Relaxed structures from a DFT study of Fe on Zn's site in ZnSe (F-43m)

They can include metastable forms and reference structures, such as a clean host or a free molecule. Learned potentials proposed many of the starting structures, and made any amorphous part.

A periodic cell (FeSe128Zn127, net moment 4 μB), relaxed in DD-r2SCAN (15.6% exact exchange):
256
Lattice="-11.3277 11.3277 11.3277 11.3277 -11.3277 11.3277 11.3277 11.3277 -11.3277" pbc="T T T"
Zn 11.324 8.496 -8.496
Se 9.909 7.08 -7.08
Zn 5.663 5.663 -5.663
Zn 11.327 5.665 -5.665
Zn 8.493 8.496 -5.663
Zn 5.658 11.329 -5.66
Se 4.248 4.247 -4.247
Se 9.912 4.249 -4.248
Se 15.572 4.249 -4.249
Se 7.079 7.08 -4.247
Se 12.742 7.081 -4.249
Se 4.244 9.911 -4.245
Se 9.911 9.912 -4.249
Se 7.079 12.744 -4.249
Se 4.248 15.575 -4.248
Zn 5.667 2.833 -2.833
Zn 11.327 2.832 -2.832
Zn 16.986 2.833 -2.833
Zn 2.831 5.662 -2.831
Zn 8.497 5.665 -2.832
Zn 14.157 5.665 -2.832
Zn 5.663 8.496 -2.831
Zn 11.327 8.497 -2.833
Zn 2.83 11.328 -2.83
Zn 8.495 11.328 -2.833
Zn 5.664 14.159 -2.832
Zn 2.833 16.991 -2.831
Se 4.253 1.417 -1.417
Se 9.912 1.416 -1.416
Se 15.573 1.416 -1.416
Se 21.213 1.424 -1.423
Se 1.415 4.245 -1.415
Se 7.082 4.249 -1.416
Se 12.742 4.249 -1.416
Se 18.398 4.254 -1.417
Se 4.247 7.079 -1.416
Se 9.912 7.081 -1.416
Se 1.415 9.911 -1.414
Se 7.079 9.912 -1.416
Se 4.248 12.744 -1.415
Se 1.416 15.577 -1.415
Fe -0.001 0 0
Zn 5.666 0 0
Zn 11.327 0 0
Zn 16.989 0 0
Zn 2.844 2.84 0.001
Zn 8.497 2.833 0
Zn 14.158 2.833 0
Zn 19.81 2.84 -0.001
Zn -0.001 5.662 0
Zn 5.669 5.668 -0.001
Zn 11.327 5.665 0
Zn 2.832 8.495 0
Zn 8.497 8.498 0
Zn -0.001 11.328 0
Zn 5.663 11.328 0
Zn 2.832 14.161 0
Zn -0.001 16.994 0
Se 4.253 -1.418 1.418
Se 9.912 -1.416 1.417
Se 15.573 -1.416 1.416
Se 21.213 -1.424 1.424
Se 1.441 1.423 1.424
Se 7.082 1.416 1.416
Se 12.742 1.416 1.417
Se 18.402 1.417 1.418
Se -1.417 4.245 1.415
Se 9.912 4.249 1.417
Se 15.572 4.249 1.417
Se 4.256 4.254 1.418
Se 1.416 7.078 1.416
Se 7.082 7.083 1.417
Se 12.742 7.081 1.417
Se -1.416 9.911 1.415
Se 4.248 9.911 1.416
Se 9.912 9.913 1.417
Se 1.415 12.745 1.415
Se 7.079 12.743 1.417
Se -1.417 15.577 1.416
Se 4.247 15.577 1.416
Se 1.415 18.411 1.415
Zn 5.667 -2.833 2.833
Zn 11.327 -2.833 2.833
Zn 16.986 -2.833 2.833
Zn 2.844 0.001 2.84
Zn 8.497 0 2.833
Zn 14.158 0 2.833
Zn 19.81 -0.001 2.84
Zn 0.002 2.832 2.832
Zn 5.668 2.833 2.833
Zn 11.327 2.832 2.833
Zn 16.987 2.833 2.833
Zn -2.832 5.662 2.831
Zn 2.833 5.664 2.832
Zn 8.497 5.665 2.833
Zn 14.158 5.665 2.833
Zn 0 8.495 2.831
Zn 5.664 8.496 2.832
Zn 11.327 8.497 2.833
Zn -2.831 11.328 2.83
Zn 2.83 11.327 2.83
Zn 8.495 11.328 2.833
Zn -0.001 14.161 2.831
Zn 5.663 14.16 2.832
Zn 2.831 16.993 2.831
Se 4.248 -4.247 4.248
Se 9.912 -4.249 4.249
Se 15.572 -4.249 4.25
Se 1.415 -1.415 4.245
Se 7.082 -1.416 4.249
Se 12.742 -1.416 4.249
Se -1.416 1.415 4.245
Se 9.912 1.416 4.249
Se 15.572 1.416 4.249
Se -4.249 4.247 4.247
Se 1.417 4.248 4.248
Se 7.082 4.249 4.25
Se 12.742 4.249 4.249
Se -1.416 7.078 4.247
Se 4.248 7.08 4.248
Se 9.912 7.081 4.25
Se -4.245 9.911 4.245
Se 1.415 9.911 4.247
Se 7.079 9.912 4.249
Se -1.416 12.744 4.247
Se 4.244 12.744 4.245
Se -4.249 15.575 4.248
Se 1.415 15.577 4.247
Se 18.398 -1.418 4.254
Se 4.256 1.418 4.254
Zn 5.663 -5.664 5.664
Zn 11.327 -5.665 5.665
Zn 2.831 -2.831 5.662
Zn 8.497 -2.833 5.665
Zn 14.157 -2.833 5.666
Zn -0.001 0 5.662
Zn 5.669 -0.001 5.668
Zn 11.327 0 5.665
Zn -2.832 2.831 5.662
Zn 2.833 2.831 5.664
Zn 8.497 2.833 5.666
Zn 14.158 2.833 5.665
Zn -5.664 5.663 5.664
Zn 0 5.663 5.663
Zn 5.664 5.664 5.665
Zn 11.328 5.665 5.665
Zn -2.831 8.495 5.663
Zn 2.83 8.495 5.663
Zn 8.496 8.497 5.666
Zn -5.659 11.329 5.66
Zn -0.001 11.328 5.663
Zn 5.658 11.327 5.66
Zn -2.831 14.16 5.663
Zn 2.83 14.16 5.663
Zn 8.493 14.159 5.664
Se 9.909 -7.08 7.08
Se 7.079 -4.248 7.08
Se 12.742 -4.249 7.082
Se 4.247 -1.416 7.079
Se 9.912 -1.417 7.082
Se 1.416 1.415 7.079
Se 7.082 1.417 7.083
Se 12.742 1.416 7.082
Se -1.416 4.246 7.079
Se 4.248 4.248 7.08
Se 9.912 4.249 7.082
Se -4.246 7.078 7.079
Se 1.415 7.079 7.079
Se 7.079 7.08 7.081
Se 12.745 7.08 7.08
Se -7.071 9.91 7.074
Se -1.416 9.911 7.079
Se 4.244 9.911 7.079
Se 9.911 9.913 7.083
Se -4.246 12.744 7.079
Se 1.415 12.744 7.079
Se 7.07 12.745 7.074
Zn 11.324 -8.496 8.496
Zn 8.493 -5.664 8.496
Zn 5.663 -2.832 8.496
Zn 11.327 -2.833 8.497
Zn 2.832 0 8.495
Zn 8.497 0 8.498
Zn 0 2.831 8.495
Zn 5.664 2.832 8.496
Zn 11.327 2.833 8.497
Zn -2.831 5.662 8.495
Zn 2.83 5.663 8.495
Zn 8.496 5.666 8.497
Zn -5.66 8.495 8.495
Zn -0.001 8.495 8.496
Zn 5.659 8.495 8.495
Zn 11.33 8.496 8.496
Zn -8.483 11.327 8.488
Zn -2.831 11.328 8.495
Zn 2.83 11.328 8.495
Zn 8.482 11.329 8.488
Se 4.244 -4.245 9.911
Se 9.911 -4.249 9.913
Se 1.415 -1.415 9.911
Se 7.079 -1.416 9.912
Se -1.416 1.415 9.911
Se 4.247 1.416 9.912
Se 9.912 1.417 9.913
Se -4.245 4.245 9.911
Se 1.415 4.246 9.912
Se 7.079 4.249 9.912
Se -7.071 7.074 9.91
Se -1.416 7.079 9.912
Se 4.244 7.079 9.912
Se 9.911 7.083 9.913
Se -9.886 9.904 9.905
Se -4.246 9.912 9.912
Se 1.415 9.911 9.912
Se 7.074 9.91 9.911
Zn 5.658 -5.66 11.329
Zn 2.83 -2.83 11.328
Zn 8.495 -2.833 11.328
Zn -0.001 0 11.328
Zn 5.663 0 11.328
Zn -2.831 2.83 11.328
Zn 2.83 2.83 11.328
Zn 8.495 2.833 11.328
Zn -5.659 5.66 11.329
Zn -0.001 5.662 11.328
Zn 5.658 5.66 11.327
Zn -8.483 8.488 11.327
Zn -2.831 8.495 11.328
Zn 2.83 8.495 11.328
Zn 8.482 8.488 11.329
Se 7.079 -4.249 12.744
Se 4.247 -1.416 12.744
Se 1.415 1.415 12.745
Se 7.079 1.416 12.744
Se -1.416 4.246 12.744
Se 4.244 4.245 12.745
Se -4.246 7.079 12.744
Se 1.415 7.079 12.744
Se 7.07 7.074 12.746
Zn 5.664 -2.832 14.16
Zn 2.832 0 14.161
Zn -0.001 2.831 14.161
Zn 5.663 2.832 14.16
Zn -2.831 5.663 14.161
Zn 2.83 5.662 14.161
Zn 8.493 5.664 14.16
Se 4.248 -4.248 15.576
Se 1.416 -1.415 15.577
Se -1.417 1.415 15.577
Se 4.247 1.416 15.577
Se -4.249 4.248 15.576
Se 1.415 4.246 15.577
Zn 2.833 -2.832 16.992
Zn -0.001 0 16.994
Zn 2.831 2.831 16.994
Se 1.415 1.415 18.411

A periodic cell (FeSe128Zn127, charge +1, net moment 5 μB), relaxed in r2SCAN:
256
Lattice="-11.333 11.333 11.333 11.333 -11.333 11.333 11.333 11.333 -11.333" pbc="T T T"
Se 9.937 9.937 -9.937
Zn 11.362 8.48 -8.48
Zn 8.479 11.362 -8.479
Se 9.914 7.09 -7.09
Se 7.089 9.915 -7.09
Zn 5.669 5.669 -5.669
Zn 11.336 5.667 -5.667
Zn 8.501 8.502 -5.66
Zn 5.666 11.336 -5.667
Se 4.25 4.251 -4.251
Se 9.915 4.253 -4.253
Se 7.084 7.084 -4.251
Se 4.253 9.916 -4.253
Se 15.584 4.249 -4.249
Se 12.748 7.083 -4.249
Se 9.915 9.916 -4.245
Se 7.082 12.749 -4.249
Se 4.248 15.585 -4.249
Zn 5.676 2.841 -2.841
Zn 11.333 2.836 -2.835
Zn 16.992 2.831 -2.831
Zn 2.84 5.677 -2.841
Zn 8.501 5.668 -2.834
Zn 14.166 5.665 -2.831
Zn 5.668 8.502 -2.834
Zn 11.334 8.498 -2.827
Zn 2.835 11.333 -2.835
Zn 8.498 11.335 -2.827
Zn 5.664 14.167 -2.831
Zn 2.831 16.993 -2.831
Se 4.257 1.415 -1.415
Se 9.918 1.418 -1.418
Se 15.577 1.417 -1.417
Se 1.414 4.258 -1.415
Se 7.084 4.25 -1.416
Se 12.748 4.251 -1.417
Se 4.25 7.084 -1.416
Se 9.915 7.082 -1.415
Se 1.417 9.918 -1.418
Se 7.082 9.916 -1.415
Se 4.25 12.749 -1.417
Se 1.417 15.578 -1.417
Fe 0 0 0
Zn 5.686 0 0
Zn 11.333 0 0
Zn 16.979 0 0
Zn 8.505 2.835 -0.001
Zn 14.16 2.835 0.002
Zn 2.853 2.854 -0.029
Zn -0.001 5.686 0
Zn 5.666 5.667 -0.003
Zn 11.333 5.667 0
Zn 2.834 8.506 -0.001
Zn 8.497 8.498 0
Zn 0 11.333 0
Zn 5.666 11.333 0
Zn 2.834 14.16 0.002
Zn 0 16.98 0
Se 4.257 -1.415 1.415
Se 9.918 -1.418 1.418
Se 15.577 -1.417 1.417
Se 1.395 1.396 1.396
Se 7.088 1.417 1.417
Se 12.747 1.418 1.418
Se 18.408 1.415 1.415
Se 4.243 4.243 1.418
Se -1.415 4.258 1.415
Se 9.917 4.251 1.418
Se 15.581 4.25 1.416
Se 1.417 7.089 1.417
Se 7.079 7.08 1.417
Se 12.75 7.082 1.416
Se -1.418 9.918 1.418
Se 4.25 9.918 1.418
Se 9.915 9.915 1.415
Se 1.417 12.748 1.418
Se 7.082 12.751 1.416
Se -1.418 15.578 1.417
Se 4.25 15.582 1.416
Se 1.414 18.409 1.415
Zn 5.676 -2.841 2.841
Zn 11.333 -2.835 2.835
Zn 16.992 -2.831 2.831
Zn 8.505 -0.001 2.835
Zn 14.16 0.002 2.835
Zn 5.673 2.831 2.831
Zn 11.332 2.836 2.835
Zn 16.989 2.841 2.841
Zn -2.841 5.677 2.841
Zn 2.831 5.673 2.831
Zn 8.499 5.665 2.831
Zn 14.164 5.668 2.834
Zn -0.002 8.506 2.835
Zn 5.664 8.499 2.831
Zn 11.331 8.498 2.827
Zn -2.836 11.333 2.835
Zn 2.835 11.333 2.836
Zn 8.498 11.332 2.827
Zn 0.001 14.16 2.835
Zn 5.668 14.164 2.834
Zn -2.832 16.993 2.831
Zn 2.84 16.989 2.841
Zn 2.853 -0.029 2.854
Zn -0.03 2.854 2.854
Se 15.584 -4.249 4.249
Se 4.243 1.418 4.243
Se 1.418 4.243 4.243
Se 7.081 4.249 4.249
Se 4.248 7.082 4.249
Se 9.917 7.083 4.249
Se 7.082 9.917 4.249
Se -4.249 15.585 4.249
Se 4.25 -4.251 4.251
Se 9.915 -4.253 4.253
Se 1.414 -1.415 4.258
Se 7.084 -1.416 4.25
Se 12.748 -1.417 4.251
Se -1.415 1.415 4.258
Se 9.917 1.418 4.251
Se 15.581 1.416 4.25
Se -4.251 4.251 4.251
Se 12.75 4.253 4.253
Se -1.416 7.084 4.25
Se -4.254 9.916 4.253
Se 1.417 9.918 4.251
Se -1.418 12.749 4.251
Se 4.253 12.75 4.253
Se 1.415 15.582 4.25
Zn 5.669 -5.669 5.669
Zn 11.336 -5.666 5.667
Zn 2.84 -2.841 5.677
Zn 8.501 -2.834 5.668
Zn 14.166 -2.831 5.665
Zn -0.001 0 5.686
Zn 5.666 -0.003 5.666
Zn 11.333 0 5.667
Zn -2.841 2.841 5.677
Zn 2.831 2.831 5.673
Zn 8.499 2.831 5.665
Zn 14.164 2.834 5.668
Zn -5.67 5.669 5.669
Zn -0.004 5.667 5.667
Zn 5.663 5.664 5.664
Zn 11.329 5.667 5.667
Zn -2.834 8.502 5.668
Zn 2.831 8.499 5.665
Zn 8.492 8.492 5.656
Zn -5.667 11.336 5.667
Zn 0 11.333 5.667
Zn 5.666 11.33 5.667
Zn -2.832 14.167 5.665
Zn 2.833 14.164 5.668
Se 9.914 -7.09 7.09
Se 7.084 -4.251 7.084
Se 12.748 -4.249 7.083
Se 4.25 -1.416 7.084
Se 9.915 -1.415 7.082
Se 1.417 1.417 7.088
Se 7.079 1.417 7.08
Se 12.75 1.416 7.082
Se 4.248 4.249 7.082
Se 9.917 4.249 7.083
Se -1.416 4.25 7.084
Se -4.252 7.084 7.084
Se 1.417 7.08 7.08
Se 7.082 7.082 7.082
Se 12.751 7.09 7.09
Se -7.09 9.915 7.09
Se -1.416 9.916 7.082
Se 4.248 9.917 7.083
Se 9.918 9.918 7.076
Se -4.249 12.749 7.083
Se 1.415 12.751 7.082
Se 7.089 12.751 7.09
Zn 11.362 -8.479 8.48
Zn 8.501 -5.66 8.502
Zn 5.668 -2.834 8.502
Zn 11.334 -2.827 8.498
Zn 2.834 -0.001 8.506
Zn 8.497 0 8.498
Zn -0.002 2.835 8.506
Zn 5.664 2.831 8.499
Zn 11.331 2.827 8.498
Zn -2.834 5.668 8.502
Zn 2.831 5.665 8.499
Zn 8.492 5.656 8.492
Zn -5.66 8.502 8.502
Zn -0.001 8.498 8.498
Zn 5.656 8.492 8.492
Zn 11.303 8.48 8.48
Zn -2.828 11.335 8.498
Zn 2.827 11.332 8.498
Zn 8.479 11.304 8.48
Zn -8.48 11.362 8.48
Se 9.937 -9.937 9.938
Se 7.089 -7.09 9.915
Se 4.253 -4.253 9.916
Se 9.915 -4.244 9.916
Se 1.417 -1.418 9.918
Se 7.082 -1.415 9.916
Se -1.418 1.418 9.918
Se 4.25 1.418 9.918
Se 9.915 1.415 9.915
Se 7.082 4.249 9.917
Se -4.254 4.253 9.916
Se 1.417 4.251 9.918
Se -7.09 7.09 9.915
Se -1.416 7.082 9.916
Se 4.248 7.083 9.917
Se 9.918 7.076 9.918
Se -9.938 9.937 9.937
Se -4.245 9.916 9.916
Se 1.414 9.915 9.915
Se 7.075 9.918 9.918
Zn 5.666 -5.666 11.336
Zn 2.835 -2.835 11.333
Zn 8.498 -2.827 11.335
Zn 0 0 11.333
Zn 5.666 0 11.333
Zn -2.836 2.835 11.333
Zn 2.835 2.836 11.333
Zn 8.498 2.827 11.332
Zn -5.667 5.667 11.336
Zn 0 5.667 11.333
Zn 5.666 5.667 11.33
Zn -2.828 8.498 11.335
Zn 2.827 8.498 11.332
Zn 8.479 8.48 11.304
Zn 8.479 -8.479 11.362
Zn -8.48 8.48 11.362
Se 7.082 -4.249 12.749
Se 4.25 -1.417 12.749
Se 1.417 1.418 12.748
Se -1.418 4.251 12.749
Se -4.249 7.083 12.749
Se 7.082 1.416 12.751
Se 4.253 4.253 12.75
Se 1.415 7.082 12.751
Se 7.089 7.09 12.751
Zn 5.664 -2.831 14.167
Zn 2.834 0.002 14.16
Zn 0.001 2.835 14.16
Zn 5.668 2.834 14.164
Zn -2.832 5.665 14.167
Zn 2.833 5.668 14.164
Se 4.248 -4.249 15.585
Se 1.417 -1.417 15.578
Se -1.418 1.417 15.578
Se 4.25 1.416 15.582
Se -4.249 4.249 15.585
Se 1.415 4.25 15.582
Zn 2.831 -2.831 16.993
Zn 0 0 16.98
Zn -2.832 2.831 16.993
Zn 2.84 2.841 16.989
Se 1.414 1.415 18.409

A periodic cell (FeSe128Zn127, net moment 4 μB), relaxed in r2SCAN:
256
Lattice="-11.333 11.333 11.333 11.333 -11.333 11.333 11.333 11.333 -11.333" pbc="T T T"
Zn 11.33 8.504 -8.504
Se 9.914 7.087 -7.086
Zn 5.665 5.666 -5.666
Zn 11.332 5.67 -5.669
Zn 8.498 8.501 -5.667
Zn 5.661 11.334 -5.664
Se 9.917 4.252 -4.252
Se 15.58 4.251 -4.251
Se 12.748 7.085 -4.251
Se 9.915 9.917 -4.251
Se 7.083 12.75 -4.251
Se 4.25 4.249 -4.249
Se 7.082 7.083 -4.25
Se 4.247 9.916 -4.248
Se 4.25 15.583 -4.25
Zn 5.669 2.834 -2.834
Zn 11.332 2.835 -2.834
Zn 16.995 2.834 -2.834
Zn 2.831 5.664 -2.832
Zn 8.501 5.668 -2.834
Zn 14.164 5.668 -2.834
Zn 5.665 8.499 -2.833
Zn 11.332 8.501 -2.834
Zn 2.831 11.333 -2.831
Zn 8.499 11.333 -2.834
Zn 5.667 14.166 -2.834
Zn 2.834 17 -2.832
Se 4.254 1.418 -1.418
Se 9.917 1.417 -1.417
Se 15.58 1.417 -1.416
Se 21.233 1.412 -1.412
Se 1.416 4.246 -1.415
Se 7.085 4.251 -1.417
Se 12.748 4.251 -1.417
Se 18.408 4.253 -1.417
Se 4.249 7.082 -1.416
Se 9.917 7.085 -1.417
Se 1.416 9.916 -1.415
Se 7.082 9.916 -1.417
Se 4.25 12.75 -1.416
Se 1.416 15.584 -1.416
Fe -0.001 0 0
Zn 5.668 0 0
Zn 11.332 0 0
Zn 16.997 0 0
Zn 2.842 2.838 0.002
Zn 8.501 2.834 0
Zn 14.164 2.834 0
Zn 19.823 2.838 -0.002
Zn -0.001 5.664 0
Zn 5.67 5.669 0
Zn 11.332 5.668 0
Zn 16.994 5.669 0.001
Zn 2.833 8.499 0
Zn 8.5 8.501 0
Zn -0.001 11.333 0
Zn 5.666 11.333 0
Zn 2.833 14.167 0
Zn -0.001 17.002 0
Se 4.254 -1.418 1.418
Se 9.917 -1.417 1.418
Se 15.58 -1.417 1.417
Se 21.233 -1.412 1.413
Se 1.432 1.412 1.413
Se 7.085 1.417 1.417
Se 12.748 1.417 1.418
Se 18.41 1.418 1.418
Se -1.417 4.246 1.415
Se 4.257 4.254 1.418
Se 9.917 4.251 1.417
Se 15.579 4.251 1.418
Se 1.416 7.082 1.416
Se 7.085 7.085 1.418
Se 12.748 7.085 1.417
Se -1.417 9.916 1.416
Se 4.25 9.916 1.417
Se 9.916 9.917 1.418
Se 7.082 12.75 1.417
Se 1.416 12.75 1.416
Se -1.418 15.584 1.416
Se 4.249 15.584 1.417
Se 1.416 18.42 1.415
Zn 5.669 -2.834 2.834
Zn 11.332 -2.835 2.835
Zn 16.994 -2.834 2.834
Zn 2.842 0.002 2.838
Zn 8.501 0 2.834
Zn 14.164 0 2.834
Zn 19.823 -0.002 2.838
Zn 0.002 2.828 2.829
Zn 5.67 2.834 2.834
Zn 11.333 2.835 2.835
Zn 16.995 2.834 2.834
Zn -2.833 5.664 2.832
Zn 2.834 5.666 2.832
Zn 8.501 5.668 2.835
Zn 14.164 5.668 2.835
Zn 0 8.499 2.832
Zn 5.666 8.5 2.834
Zn 11.333 8.501 2.835
Zn -2.833 11.333 2.832
Zn 2.831 11.333 2.832
Zn 8.499 11.333 2.835
Zn -0.001 14.167 2.832
Zn 5.665 14.167 2.833
Zn 2.832 17.002 2.832
Se 4.25 -4.249 4.249
Se 1.416 -1.415 4.246
Se -1.417 1.415 4.246
Se -4.251 4.249 4.249
Se 1.417 4.246 4.247
Se -1.416 7.081 4.248
Se -4.248 9.916 4.248
Se 1.415 9.916 4.249
Se -1.417 12.75 4.249
Se 4.247 12.75 4.248
Se 1.415 15.585 4.248
Se 9.917 -4.252 4.252
Se 15.58 -4.251 4.252
Se 7.085 -1.417 4.251
Se 12.748 -1.417 4.251
Se 18.408 -1.418 4.254
Se 4.257 1.418 4.254
Se 9.917 1.417 4.251
Se 15.579 1.417 4.251
Se 7.085 4.251 4.252
Se 12.748 4.252 4.252
Se 4.25 7.083 4.25
Se 9.917 7.085 4.252
Se 7.083 9.916 4.251
Se -4.251 15.583 4.25
Zn 5.665 -5.666 5.666
Zn 11.332 -5.67 5.67
Zn 2.832 -2.832 5.664
Zn 8.501 -2.834 5.668
Zn 14.164 -2.834 5.668
Zn -0.001 0 5.665
Zn 5.671 -0.001 5.67
Zn 11.332 0 5.668
Zn -2.833 2.832 5.664
Zn 2.834 2.832 5.666
Zn 8.501 2.834 5.668
Zn 14.164 2.834 5.668
Zn -5.666 5.666 5.666
Zn 0 5.663 5.664
Zn 5.667 5.667 5.667
Zn 11.333 5.67 5.67
Zn -2.832 8.499 5.665
Zn 2.831 8.499 5.666
Zn 8.5 8.501 5.67
Zn -5.663 11.334 5.664
Zn -0.001 11.333 5.665
Zn 5.661 11.332 5.664
Zn -2.832 14.167 5.665
Zn 2.831 14.167 5.665
Zn 8.498 14.165 5.667
Se 9.914 -7.087 7.087
Se 7.082 -4.25 7.084
Se 12.748 -4.252 7.085
Se 4.249 -1.417 7.082
Se 9.916 -1.417 7.085
Se 1.416 1.416 7.082
Se 7.085 1.417 7.085
Se 12.748 1.417 7.085
Se -1.416 4.248 7.082
Se 4.25 4.25 7.083
Se 9.917 4.252 7.085
Se -4.248 7.082 7.082
Se 1.415 7.081 7.081
Se 7.082 7.084 7.084
Se 12.75 7.087 7.087
Se -7.076 9.915 7.08
Se -1.416 9.916 7.082
Se 4.246 9.916 7.082
Se 9.916 9.918 7.087
Se -4.248 12.75 7.082
Se 1.415 12.75 7.082
Se 7.075 12.751 7.08
Zn 11.33 -8.504 8.505
Zn 8.498 -5.667 8.501
Zn 5.665 -2.833 8.5
Zn 11.332 -2.834 8.501
Zn 2.833 0 8.499
Zn 8.5 0 8.502
Zn 0 2.832 8.499
Zn 5.667 2.834 8.5
Zn 11.333 2.834 8.501
Zn -2.832 5.665 8.499
Zn 2.831 5.665 8.499
Zn 8.5 5.669 8.501
Zn -5.663 8.499 8.499
Zn 0 8.498 8.499
Zn 5.662 8.499 8.499
Zn 11.335 8.504 8.505
Zn -8.491 11.331 8.496
Zn -2.832 11.333 8.499
Zn 2.831 11.333 8.499
Zn 8.49 11.335 8.496
Se 9.915 -4.251 9.917
Se 4.247 -4.248 9.916
Se 1.416 -1.416 9.916
Se 7.082 -1.417 9.917
Se -1.417 1.415 9.916
Se 4.25 1.416 9.916
Se 9.916 1.417 9.918
Se -4.248 4.248 9.916
Se 1.415 4.248 9.916
Se 7.083 4.251 9.917
Se -7.076 7.079 9.916
Se -1.416 7.082 9.916
Se 4.246 7.082 9.916
Se 9.916 7.087 9.918
Se -9.901 9.921 9.921
Se -4.248 9.916 9.917
Se 1.415 9.916 9.916
Se 7.077 9.915 9.915
Zn 2.832 -2.832 11.334
Zn 8.499 -2.834 11.333
Zn -0.001 0 11.333
Zn 5.666 0 11.333
Zn -2.833 2.832 11.333
Zn 2.832 2.831 11.333
Zn 8.499 2.834 11.333
Zn -5.662 5.664 11.334
Zn -0.001 5.665 11.333
Zn 5.661 5.664 11.332
Zn -8.491 8.495 11.331
Zn -2.832 8.499 11.333
Zn 2.831 8.499 11.333
Zn 8.49 8.495 11.335
Se 7.082 1.417 12.75
Se 7.083 -4.251 12.75
Se 4.25 -1.417 12.75
Se 1.416 1.416 12.751
Se -1.417 4.248 12.75
Se 4.247 4.248 12.751
Se -4.248 7.082 12.751
Se 1.415 7.082 12.75
Se 7.075 7.079 12.751
Zn 5.667 -2.834 14.167
Zn 2.833 0 14.168
Zn -0.001 2.832 14.168
Zn 5.665 2.833 14.167
Zn -2.832 5.665 14.167
Zn 2.831 5.665 14.168
Zn 8.498 5.667 14.165
Se 4.25 -4.25 15.584
Se 1.416 -1.416 15.585
Se -1.418 1.416 15.585
Se 4.249 1.417 15.585
Se -4.251 4.25 15.584
Se 1.415 4.248 15.585
Zn 2.834 -2.832 17.001
Zn -0.001 0 17.002
Zn 2.831 2.832 17.002
Se 1.416 1.415 18.42
